Calculated properties

Brittle cleavage along a (111) sheet of Al solutes occupying Cu lattice sites in Cu (space group Fm3̄m, No. 225) (Al areal density 2.01 nm⁻², i.e. 1 per 9 in-plane primitive cells, uncharged cell, interlayer spacing 2.06 Å at the cut) was studied in PBEsol on rescaled r2SCAN geometries (remark: not checked against measurements), where its change in rigid work of separation per Al atom relative to the pure crystal equals -0.17 eV, its ideal cleavage strength (rigid separation, estimated at the opening where the r2SCAN stress peaks) equals 23.3 GPa and its relative change in maximum cleavage stress with respect to the pristine crystal, estimated at the separation where the r²SCAN traction peaks equals -1.7 %.